Computed values

crystal	case	method	remark	result
alpha-cristobalite SiO2 (101) surface carrying 4.9 × 10¹⁴ single silanols/cm²	band of the O-H stretch of weakly hydrogen-bonded OH bonded to Si (one mode per cell) at the reacting site after the step O-HfCl3* + MeNH2 → O-HfCl2(NHMe)* + HCl (earlier: HfCl4 binds at O-H and loses Cl as HCl), A_cell = 1.6 nm²	r²SCAN+rVV10	the product may have lower forms	d_avg of the bonds involved in the stretching mode 0.962 angstrom; bond-projected interatomic force constant in Cartesian coordinates 49.4 eV/Å²; H-bond length d(H···Cl) 2.61 angstrom
Si(100)-(2×1), with one H on each dimer atom	band of the symmetric C-H stretch of CH3 bonded to N (2 modes per cell) at the reacting site after the step Si-H* + Mo(NtBu)2(NMe2)2 → Si-Mo(NtBu)2(NMe2)* + HNMe2, 1.2 nm² cell	r²SCAN+rVV10	the product may have lower forms	d_avg of the bonds involved in the stretching mode 1.099 angstrom; bond-projected interatomic force constant in Cartesian coordinates 28.0 eV/Å²
GaAs(110) with 1 ML OH atop surface Ga and 1 ML H atop surface As (one per site)	band of the O-H stretch of weakly hydrogen-bonded OH bonded to Ga (one mode per cell) at the reacting site after the step O-H* + SiMe3(NMe2) → O-SiMe3* + HNMe2, A_cell = 1.4 nm²	rev-vdW-DF2	the product may have lower forms	d_avg of the bonds involved in the stretching mode 0.974 angstrom
bare monoclinic HfO2(-111)	band of the antisymmetric N-C stretch of CH3 bonded to N (mixed with the rock of CH3 bonded to N; one mode per cell) at the reacting site after the step SiMe3(NMe2) → SiMe3* + NMe2*, 1.3 nm² cell	DFT (PBEsol)	the product may have lower forms	d_avg of the bonds involved in the stretching mode 1.469 angstrom
β-Si3N4(10-10) surface terminated with 4.5 NH2 and 4.5 NH per nm²	band of the C-H stretch of CH3 bonded to N (the higher in wavenumber of 2 such; one mode per cell) at the reacting site after the step N-H* + Hf(NMe2)4 → N-Hf(NMe2)3* + HNMe2, A_cell = 1.3 nm²	rev-vdW-DF2	the product may have lower forms	d_avg of the bonds involved in the stretching mode 1.102 angstrom
bare Mo(110) surface	band of the symmetric Mo-C stretch of CH bonded to two C and two Mo (mixed with the Mo-C stretch of CH bonded to two C and Mo; skeletal bend at CH bonded to two C and two Mo; one mode per cell) at the reacting site before the step C5H5* → C5H4* + H* (earlier: Cp is adsorbed alone), A_cell = 1.1 nm²	DFT (PBEsol)	-	d_avg of the bonds involved in the stretching mode 2.341 angstrom
amorphous InGaZnO4 with 6.9 OH/nm²	band of the Si-Cl stretch of Cl bonded to Si (mixed with the Si-Si stretch of Si bonded to three Cl and Si; the higher in wavenumber of 2 such; one mode per cell) at the reacting site after the step O-Si(SiCl3)Cl2* + H2O → O-Si(SiCl3)Cl(OH)* + HCl (earlier: Si2Cl6 binds at O-H and loses Cl as HCl; SiCl3 = trichlorosilyl), A_cell = 1.2 nm²	rev-vdW-DF2	one small patch, and a learned potential made the glass; the product may have lower forms	d_avg of the bonds involved in the stretching mode 2.058 angstrom
bare Ru(0001) surface	band of the symmetric Ru-B stretch of B bonded to three Ru (one mode per cell) at the reacting site after the step BH3 → BH2* + H*, A_cell = 1.0 nm²	r²SCAN+rVV10	the product may have lower forms	d_avg of the bonds involved in the stretching mode 2.081 angstrom; bond-projected interatomic force constant in Cartesian coordinates 7.3 eV/Å²
adsorbate-free α-Al2O3(0001)	band of the Al-O stretch of O bonded to three Al and Hf (mixed with the antisymmetric Al-O stretch of O bonded to three Al and Hf; Hf-O stretch of O bonded to three Al and Hf; one mode per cell) at the reacting site after the step HfCl4 → HfCl3* + Cl*, A_cell = 1.4 nm²	DFT (PBEsol)	other bonds also changed, which the equation doesn't show; the product may have lower forms	d_avg of the bonds involved in the stretching mode 1.855 angstrom
bare Al(111) surface	band of the Al-F stretch of F bonded to Al and Mo (the lower in wavenumber of 2 such; 3 modes per cell) at the reacting site after the step MoF6 → MoF5* + F*, A_cell = 1.1 nm²	r²SCAN+rVV10	the product may have lower forms	d_avg of the bonds involved in the stretching mode 1.819 angstrom; bond-projected interatomic force constant in Cartesian coordinates 9.1 eV/Å²
In2O3(111) (bixbyite, hydroxylated, 3.4 bridging OH/nm²)	band of the symmetric Mo-O stretch of O bonded to In and Mo (one mode per cell) at the reacting site after the step O-H* + MoO2Cl2 → O-MoO2Cl* + HCl, A_cell = 1.8 nm²	DFT (PBEsol)	the product may have lower forms	d_avg of the bonds involved in the stretching mode 1.731 angstrom